Ti₄CrTe₂ (I4/mcm) by DFT-r2SCAN → ΔHf -0.5 eV per atom
GaSn₂Bi (R3m) by DFT-r2SCAN → ΔHf 0.0 eV per atom
Ag₃Au₄ (Immm) by DFT-r2SCAN → ΔHf -0.1 eV per atom
SnGe2Si (P-4m2) by DFT-r2SCAN → ΔHf 0.1 eV per atom
Sc3MoN4 (P-1) by r²SCANh → ΔHf -1.8 eV per atom
Y4BSe3 (R-3m) by DFT-r2SCAN → ΔHf -1.6 eV per atom
CuInSiTe₄ (I4̄) by DFT-HSE06 → ΔHf -0.3 eV per atom
C15 HfNi2 (Fd-3m) by DFT-r2SCAN → ΔHf -0.5 eV per atom
BaCa₂MgSi₂O₈ (P3̄) by DFT-r2SCAN → ΔHf -3.3 eV per atom
ScTe₂ (C2/m) by DFT-r2SCAN → ΔHf -1.2 eV per atom
K₂Ce₂S₅ (Cmce) by r²SCAN+rVV10 → ΔHf -1.9 eV per atom
CuIr2Te4 (Fd-3m) by DFT-r2SCAN → ΔHf -0.3 eV per atom
Cu2ZrGa (Fm-3m) by DFT-r2SCAN → ΔHf -0.3 eV per atom
Sr2TeBr2 (P-3m1) by r²SCAN+rVV10 → ΔHf -2.2 eV per atom
PaMoO₅ (C2/c) by DFT-HSE06 → ΔHf -2.8 eV per atom
MgHgZn₂S₄ (I4̄2m) by r²SCAN+rVV10 → ΔHf -0.9 eV per atom
Y₃Ge₂ (P4/mbm) by optB86b-vdW → ΔHf -0.9 eV per atom
B2 LuMg by DFT-r2SCAN → ΔHf 0.0 eV per atom
TlSeS (C2) by r²SCAN+rVV10 → ΔHf -0.2 eV per atom
Y₂In (P6₃/mmc) by r²SCAN+rVV10 → ΔHf -0.5 eV per atom
Li4CaGa2 (P42/mnm) by DFT-r2SCAN → ΔHf -0.2 eV per atom
CaTa₄VO₁₂ (P1) by r²SCAN+U → ΔHf -3.1 eV per atom
BaSrY₄O₈ (Pmc2₁) by DFT-HSE06 → ΔHf -3.4 eV per atom
tristrontium uranate (P2₁/c) by DFT-r2SCAN → ΔHf -3.3 eV per atom [observed: Sr3UO6 (P21): formation enthalpy = -3263.1 kJ/mol (298 K, from dissolution in 6.00 M HNO3, solution calorimetry)]